Simulation summary

Formula  Symmetry  Theory  Result
Ag3TeS  P-1  r2SCAN meta-GGA  nearest neighbours (Ag–S) 2.45 Å; nearest neighbours (Ag–Te) 2.77 Å
Au2GaAl  P21/c  r2SCAN meta-GGA  nearest neighbours (Au–Al) 2.55 Å; nearest neighbours (Au–Ga) 2.55 Å
Cs2LiTlBi2  Ibam  r²SCAN+rVV10  nearest neighbours (Tl–Bi) 3.06 Å; nearest neighbours (Li–Bi) 3.07 Å; nearest neighbours (Cs–Bi) 3.85 Å
CuMgV2O7  P2/c  r2SCAN meta-GGA  nearest neighbours (V–O) 1.65 Å; nearest neighbours (Cu–O) 1.90 Å; nearest neighbours (Mg–O) 2.02 Å